Calculated properties

RuNiSi2 (P4/mmm), (110) face, thickness t = 8.2 Å
functional: r²SCAN
work function φ: 4.74 eV

Pt2Si3 (P63/mmc), neutral interstitial H atom, Pt-rich environment, 30 atoms per supercell
functional: GGA-PBEsol
energy of formation: 0.86 eV

MgZn4S5 (R3m), (11-20) face, thickness t = 3.8 Å
functional: DFT-LDA
CBM depth below vacuum: 3.49 eV

GaAlS3 (Cc), (010) surface, 12.8 Å film
functional: r2SCAN+rVV10
ionization energy: 6.71 eV

CrHf2CN2 (P3m1), (11-20) surface, 4.8 Å film
functional: GGA-PBEsol
electronic DOS in a window of about ±0.2 eV centered on the Fermi energy: 0.468 states/eV per atom
DOS spin polarization near E_F: 17.92 %
largest local spin magnetic moment μ_spin: 1.725 μB

Cd9ZnHg2S12 (Cm)
functional: DFT-LDA
remark: doubtful: it includes the strain energy of another functional's geometry
mixing enthalpy with respect to Cm Cd3ZnS4 and Cm Cd3HgS4: -3.321 meV per atom

Sc3AlN4 (R-3m)
functional: GGA-PBEsol
lattice parameter a: 3.100 Å
c-axis length: 30.21 Å
D_calc: 4.317 g/cm3
mean nearest-neighbor separation: 2.176 Å
average bond length from Al to its 6 closest atoms: 2.113 Å

cinnabar-type mercury selenide, (10-10) face, thickness t = 6.2 Å
functional: MACE-MPA-0 (machine-learned potential)
surface formation energy: 0.24 J/m^2

Sn2SbS2I3 (Cmc21)
functional: DFT-LDA
orientationally averaged effective hole mass (harmonic average): 0.784 m0

CaZn2Sb2, (10-11) film, ≈14 Å thick, Zn → Cd substitution at the outermost Zn sites
functional: GGA-PBE
ionization energy: 3.90 eV

RbNiCl3 (P63/mmc), Cr substituting for Ni, 1 in 6
functional: GGA-PBEsol
total spin magnetic moment of the cell: 12 μB

In5P2As3 (R3m), (11-20) surface, 8.5 Å film
functional: GGA-PBEsol
CBM depth below vacuum: 4.04 eV

Ge7Si (Pmn21), Al atom occupying a Si lattice site, substitution level 1/4
functional: GGA-PBEsol
substitution energy E_sub: 0.20 eV

Cu4SnP10 (R3m), neutral P-site vacancy (site 4 of 4), 30-atom supercell, elemental reference states
functional: PET-MAD-S 1.6 (machine-learned potential)
energy of formation: 1.97 eV

Sn5Si3 (P-43m)
functional: BLYP
enthalpy of mixing ΔH_mix with respect to pure Fd-3m silicon and Fd-3m tin: 161.7 meV per atom

boron phosphide, (110) film, thickness t ≈ 8 Å
functional: PBE+D3
CBM depth below vacuum: 5.18 eV

MgZnGeO4 (C2/m), N substituting for O (site 1 of 3), 12.5% N
functional: RPBE
calculated max. energy gap near E_F: 1.721 eV
calculated E_gap (HOMO-LUMO): 0.000 eV

Sc3In2AlN6 (C2/m)
functional: GGA-PBE
calculated lowest direct bandgap: 1.830 eV

Al5P3As2 (Imm2), (100) face, thickness t = 5.9 Å
functional: GGA-PBE
CBM depth below vacuum: 5.14 eV

TaNbC2 (P4/mmm), (110) face, thickness t = 6.7 Å
functional: GGA-PBEsol
electronic DOS in a window of about ±0.2 eV centered on the Fermi energy: 0.409 states/eV per atom

rock-salt GeC (Fm-3m), (001) surface, 15.2 Å film
functional: WC
remark: doubtful: it includes the strain energy of another functional's geometry
surface formation energy: 0.89 J/m^2

GaAl3N3P (P3m1), (11-20) face, thickness t = 5.0 Å
functional: revPBE
ionization energy: 4.98 eV

WMoSi4, (100) film, film thickness ca. 8 Å, Miller indices {001} in the underlying tetragonal lattice, As substitution at the outermost Si positions
functional: PBE+SOC
work function φ: 4.75 eV

InGaAlN3 (P21), (100) face, thickness t = 9.8 Å
functional: PBE0@PBE
calculated lowest direct bandgap: 3.175 eV